Simulation summary

Compound & Symmetry & Case & Theory & Remark & Result \\
\hline
MoN (molybdenum nitride) & Pnma & Na diffusion via vacancies, on Mo's site, paired with a vacancy of Mo, axes b < c < a, rich limits set by the pure elements or spontaneous vacancies, ignoring other compounds & optB86b-vdW on r2SCAN geometries & the same calculation in r2SCAN missed its lab check; the perfect host can distort, which makes this less sure; a structure wasn't relaxed in its final electronic state; diffusion in real samples may be far faster & activation energy for diffusion including vacancy formation in the molybdenum-rich limit 3.79 eV; activation energy for diffusion including vacancy formation in the nitrogen-rich limit 2.72 eV \\
α-cristobalite SiO2(101) surface with 4.9 single silanol groups per nm² & - & band of the O-H stretch of OH bonded to Hf (mixed with the O-H stretch of OH bonded to Hf and In; one mode per cell) at the reacting site after the step Hf-O-H* + InMe3 → Hf-O-InMe2* + CH4 (earlier: HfCl4 binds at O-H and loses Cl as HCl, then H2O replaces the grafted group's Cl with OH, releasing HCl (three times)), 1.6 nm² cell & rev-vdW-DF2 & not checked against measurements; the product may have lower forms & absolute IR intensity A per cell (E-field perpendicular to the surface) 33 km/mol \\
the reaction Al(C2H5)2Cl* → Al(C2H5)Cl* + C2H5* on Al-terminated NiAl(100) & - & - & harmonic transition-state theory on rev-vdW-DF2 & this method missed its lab check on barriers & log10 of the forward rate constant in s⁻¹ at 200 °C 11.0; log10 of the forward rate constant in s⁻¹ at 300 °C 11.3; log10 of the forward rate constant in s⁻¹ at 400 °C 11.5; log10 of the reverse reaction rate per site in s⁻¹ at unit coverages and 300 °C 6.0; common logarithm of the reaction probability per molecule striking the surface from the gas at 300 °C 0.0 \\
the reaction AlCl3* → AlCl2* + Cl* on Al/Ir-terminated IrAl(110) precovered with 3.9 Al per nm² & - & 1.02 nm² cell & harmonic transition-state theory on rev-vdW-DF2 & this method missed its lab check on clean surfaces' barriers; it may split as it lands; may be too fast, as any rise to the separated fragments isn't counted & log10 of the forward rate constant in s⁻¹ at 200 °C 6.0; log10 of the forward rate constant in s⁻¹ at 300 °C 7.2; log10 of the forward rate constant in s⁻¹ at 400 °C 8.0 \\
the aqueous cleavage of the Ge-O bond of GeH(SiH3)2-OH (a cluster model of SiGe) by H2O2 (keeping its O-O bond) & - & 3 further explicit waters, etchant at 1 mol/L, direct path with no adduct & ωB97M-V/SMD//B3LYP-D4 & this method missed its lab check & activation free energy at 25 °C (largest rise from the reactants or any earlier minimum) 87.7 kJ mol⁻¹; log10 of the per-bond transition state theory rate in s⁻¹ at 25 °C in 1 M etchant -2.6; log k_2 (Eyring, per bond, k_2 in M⁻¹ s⁻¹, 25 °C, infinite dilution) -2.6 \\
rutile GeO2 & P42/mnm & W on Ge's site, charge +1, spin 1/2, about D2h symmetry, nucleus: O with 1 W at 1.92 Å and 2 Ge at 1.92 Å, 1.92 Å from the atom with the most spin, mean of 2 alike & DD-PBE0 on HSE06 geometries & - & a_iso(¹⁷O) 2.22 MHz; ¹⁷O anisotropic hfi parameter (A∥ − a)/2 1.19 MHz; ¹⁷O nuclear quadrupole coupling e²Qq/h 4.83 MHz; net spin within the atom's Voronoi cell -0.001 electrons \\
β-Si3N4(0001) (NH2: 6.0 nm⁻², NH: 6.0 nm⁻²) & - & etch step (*N)2(*NH)SiF + HF(g) + MeOH(g) → (*N)2SiF2···*NH2 + CH3OH(g) (HF adding across the Si-N back bond (to *NH), with MeOH as the proton's relay), 1.50 nm² cell & HSE06-D3(BJ)//r2SCAN+rVV10 with a ωB97M-V cluster correction & not checked against measurements & total binding energy of the two coadsorbed reactants relative to the free molecules and surface (negative if bound) -1.43 eV; net energy change from isolated reactants to isolated products 0.21 eV; energy change on forming the adsorbed products from the separated reactants -0.42 eV; desorption energy of the gas-phase product 0.62 eV \\
dissociation of adsorbed CH3CH2I into CH3CHI* and H* on Ru(0001) bearing 1.3 2,3-dimethyl-1,3-butadiene per nm² & - & 1.59 nm² cell, dmbd: 2,3-dimethylbutadiene & harmonic transition-state theory on optB88-vdW//rev-vdW-DF2 & the same calculation in rev-vdW-DF2 missed its lab check on clean surfaces' barriers; any barrier to entering the layer is left out; only an estimate, as no saddle converged; further bonds break past the saddle & base-10 logarithm of the reaction probability per incident gas molecule at 300 °C, if not blocked by the layer -5.1 \\
yttrium and molybdenum co-doped tetragonal-phase Hf0.5Zr0.5O2 (P42/nmc), at 12.5% and 6.25% of cation sites, respectively & - & stress-free, one quasi-random Hf13Zr13Y4Mo2O64 cell & r2SCAN+rVV10 & the tetragonal cell is distorted, and is tetragonal only on average & volume per cation site 33.96 Å^3 \\
intermediate of the ligand exchange ZrF4 + Al(N(CH3)2)3 → Zr(N(CH3)2)F3 + Al(N(CH3)2)2F in the gas phase & - & singlet, with both the old and the new bonds & PBE0-D3(BJ)//ωB97X-D3(BJ) & not checked against measurements & relative enthalpy at 298 K (vs. separated reactants) -197.6 kJ mol⁻¹ \\
N at the Σ5 (310)[001] symmetric tilt boundary in body-centred cubic W & - & interstitial, 1.26 solute atoms per nm² & PBEsol with spin–orbit coupling + Landauer transport & the same calculation in r2SCAN missed its lab check on pure metals' clean boundaries; may not be converged & segregation-induced change in GB specific resistance 0.1 fΩ m²; resistance–area product (RA) 1.35 fΩ m²; average probability of electron reflection 52.0 %; Landauer conductance per unit area 0.3867 ×10¹⁵ S/m² \\
AbA/BaB/AbA/BaB-stacked 4-layer MoS2 & - & sites lettered from the bottom, anions in capitals & rev-vdW-DF2 & not checked against measurements; this method probably binds layers somewhat too strongly & interlayer binding energy per unit area per interface 22.77 meV Å⁻² \\
dangling bond on a Ge atom back-bonded to three O atoms near the interface between nitrided GeO2 and Ge(001) & - & 5.1 Å into the amorphous GeO2 from interface 1, total charge 0, reaction: Ge• + H2O → Ge-OH + H & LC-ωPBE + transition-state theory with a kT/h prefactor & one path at one site in one model; the released atom ends up bonded, not free; an end point may not be fully relaxed; more than one step, with one saddle converged; not checked against measurements & log10 k_f (k_f in s⁻¹, ZPE-corrected) at 125 °C -5.8; log10 k_f (k_f in s⁻¹, ZPE-corrected) at 400 °C 2.1 \\
homogeneous gas reaction in which Nb(CH3)3Cl2 and Zn(C2H5)2 swap ligands to yield Nb(C2H5)(CH3)3Cl and Zn(C2H5)Cl & - & - & r2SCAN-D4//ωB97X-D3(BJ) & not checked against measurements & ΔH of reaction at 298 K 19.6 kJ mol⁻¹ \\
O vacancy near the monoclinic-ZrO2(001)/amorphous-SiO2 interface & - & 1.8 Å into the monoclinic ZrO2 from interface 2, at a site bonded to 3 Zr & HSE06 & one site in one model; this method missed its lab check & optical charge-transition level (+1 → 0) above E_V of m-ZrO2 5.14 eV; relaxation energy after the vertical transition from charge +1 to 0 0.96 eV; optical charge-transition level (0 → +1) above E_V of m-ZrO2 3.15 eV; relaxation energy after the vertical transition from charge 0 to +1 1.03 eV; total mass-weighted displacement, +1/0 2.8 amu^½ Å \\
diamond cubic Si & - & N-Ge pair (NSi–GeSi), net spin 1 μB at charge 0 and 0 μB at charge -1 & HSE06 & such energies were too low in their lab check & vertical excitation energy from the defect level to the CBM, initial charge state -1 0.58 eV; E_em for hole capture at q = -1 (vertical, if radiative) 0.56 eV; E_abs for hole photoemission to the valence band from q = 0 (vertical) 1.11 eV \\
Ir(111), with a quarter layer of O in fcc hollows (2×2) & - & recoil ejection of O from the surface, kick along the outward normal to the O atom, which has 3 O-Ir bonds to the surface and is outermost, 1.02 nm² cell at 0 K & r2SCAN & this method missed its lab check on differences between elements' cohesive energies & vertical dissociation energy for removing a neutral oxygen atom at fixed geometry 4.79 eV \\
bond-breaking step Ti(CH2)Cl3* → TiCl3* + CH2* on C54-TiSi2(131) (a < b < c) terminated in Si/Ti & - & - & harmonic transition-state theory on RPBE//rev-vdW-DF2 & - & log10 of the forward rate constant in s⁻¹ at 200 °C 9.6; log10 of the forward rate constant in s⁻¹ at 300 °C 10.1; log10 of the forward rate constant in s⁻¹ at 400 °C 10.5; log10 of the reverse reaction rate per site in s⁻¹ at unit coverages and 300 °C 1.9 \\
beta-Ga2O3 & - & Ti incorporated on the Ga sublattice (TiGa), charge 0, spin 1/2, on the Ga site with 6 O at a mean 2.00 Å, about Cs symmetry, nucleus: O with 2 Ga at 1.82 to 1.93 Å and 1 Ti at 2.01 Å, 2.01 Å from the atom with the most spin, mean of 2 alike & HSE06 & - & a_iso(¹⁷O) 5.21 MHz; ¹⁷O anisotropic hfi parameter (A∥ − a)/2 -2.22 MHz; ¹⁷O nuclear quadrupole coupling e²Qq/h -3.93 MHz; quadrupole asymmetry parameter 0.85; net spin within the atom's Voronoi cell 0.019 electrons; s contribution to the site's PAW-sphere spin magnetisation -0.001 electrons \\
reaction 50/3 CuAl2(s) + [Cu(Me-amd)]2(g) → 8/3 Al4C3(s) + 56/3 CuAl(s) + 4 AlN(s) + 9 H2(g) & - & Me-amd: N,N'-dimethylacetamidinate & RPBE//rev-vdW-DF2 & this method missed its lab check, putting depositions too far uphill & reaction free energy ΔG(T = 200 °C, p_i = 1 bar for each gas) -14.93 eV; reaction free energy ΔG(T = 300 °C, p_i = 1 bar for each gas) -15.54 eV; reaction free energy ΔG(T = 400 °C, p_i = 1 bar for each gas) -16.17 eV \\
aluminum on gallium's site with extra fluorine near the interface of amorphous SiO2 on amorphous InGaZnO4, model 2 & - & 4.1 Å into the amorphous InGaZnO4 from interface 1 & r2SCAN & one site in one model; includes a wider rearrangement of the stack; not checked against measurements & binding energy (positive if bound) relative to interstitial F 7.0 Å into the amorphous InGaZnO4, Fermi level at the VBM of amorphous InGaZnO4 0.52 eV \\
short-circuited Mo(110)/Hf0.5Zr0.5O2(001)/Mo(110) capacitor with a polar Pca2_1 film & - & 8 cation planes thick, ordered alloy, bcc Mo strained to fit the film, abrupt single-domain model, polarization counted from cubic fluorite, with W in place of the metal of the electrode's first plane at its top interface & TASK on r2SCAN+rVV10 geometries & not checked against measurements; such voltages were far off in lab checks, mostly with the wrong sign & built-in voltage V_bi (top minus bottom electron barrier, D = 0) 0.19 V \\
monoclinic HfO2 & P21/c & Ba on Hf's site next to W on Hf's site, charge +1, spin 1/2, about C1 symmetry, nucleus: O with 3 Hf at 2.05 to 2.12 Å, 2.65 Å from the atom with the most spin & r2SCAN on HSE06 geometries & a lower, rearranged state exists; in a test radical the isotropic part was over 25% off the all-electron value & a_iso(¹⁷O) -8.17 MHz; ¹⁷O anisotropic hfi parameter (A∥ − a)/2 -5.07 MHz \\
shorted capacitor of tetragonal (P42/nmc) Hf0.5Zr0.5O2 (100) between O-ended IrO2(100) electrodes & - & 8 cation planes thick, ordered alloy, clamped to the polar phase's lattice, pseudocubic indices, fourfold axis in the plane along the polar phase's long axis, rutile IrO2 strained to fit the film, abrupt single-domain model & spin-polarized r2SCAN+rVV10 on geometries relaxed without spin & the same calculation in HSE06 missed its lab check; an electrode reconstructed & electron barrier height averaged over both interfaces 2.66 eV; E_F − E_VBM (mean of both interfaces) 2.06 eV \\
polar orthorhombic (Pca21) ZrO2 with V on 12.5% of the cation sites and N on 6.25% of the anion sites & - & stress-free, one quasi-random Zr28V4O60N4 cell, uniform polarization reversal through the tetragonal structure & HSE06 on r2SCAN+rVV10 geometries & the polar phase is strongly distorted; a more distorted form of the stress-free polar phase is lower & theoretical energy gap (at the transition state) 3.45 eV \\
Al-substituted Zn2SnO4 (P4122) (3.12% Zn-site substitution, [Al] = 7.7×10²⁰ cm⁻³) & - & periodic array of neutral dopants, site beside 6 O, at the undoped r2SCAN lattice, no spin-orbit coupling & r2SCAN & the same calculation in HSE06 missed its lab check & theoretical doping-induced change in the separation of the host-like conduction and valence band edges -0.031 eV \\
La-doped rutile TiO2 with 2 La replacing Ti and 2 interstitial Li per 8 formula units & - & lowest arrangement found, stress-free, space group P1, the ideal rutile cell's axes a ≤ b & PBEsol & not checked against measurements; the rutile cell is partly reconstructed; undoped rutile TiO2 comes out much too soft; includes local shifts around the defects & average a-axis polar displacement of titanium atoms 0.026 angstrom; mean Ti polar displacement along the b axis 0.026 angstrom; site-averaged Ti polar displacement δ_c 0.221 angstrom; polarization P from ionic displacements and formal charges 23.7 μC/cm2 \\
YAG (Y3Al5O12) & Ia-3d & N on O's site, in the growth that favours it most, with chemical potentials relative to the elements of -1.03 eV for N and -4.18 eV for O & r2SCAN with HSE06 band edges & not checked against measurements & energy of formation for net charge +3 with the electron chemical potential at the VBM -2.07 eV \\
monolayer WS2 & - & etch step F2(g) → 2 F (together on 1 S) (F2 breaking its F-F bond), 1.39 nm² cell & rev-vdW-DF2//r2SCAN+rVV10 & not checked against measurements & product energy relative to the separated reactants -1.68 eV \\
[V(C2O4)(H2O)4]+ (solvent: water) & - & octahedral, triplet, ligand bound by 2 carboxyl O; ligand, in any protonation state: oxalate & B3LYP-D4/C-PCM with no outer waters & - & highest harmonic frequency 3808 cm⁻¹ \\
zincblende TeZn & - & Pd incorporated on the Zn sublattice (PdZn) & r2SCAN+rVV10 with HSE06 band edges & such peaks were too low in GaN & luminescence peak if a centre of charge 0 captures an electron radiatively 1.23 eV \\
amorphous In-Ga oxide (In:Ga = 1:5) & - & O atom (of a hydroxyl; neighbours Ga at 1.87 Å (which has 4 O), Ga at 2.06 Å (5 O); H at 0.972 Å; 0.97 Å from the defect) at interstitial H (charge +1; as a hydroxyl; nearest metals Ga at 2.4 Å, Ga at 2.5 Å, Ga at 2.6 Å, Ga at 2.8 Å and Ga at 3.1 Å) & LAK with a full core hole on r2SCAN geometries & such values missed their lab check; a learned potential made the glass; includes a lasting rearrangement of the glass & E_onset(with defect) − E_onset(without defect) for the same atom's O K-edge absorption 1.88 eV; O K-edge NEXAFS centroid shift referenced to the same atom without the defect 0.89 eV \\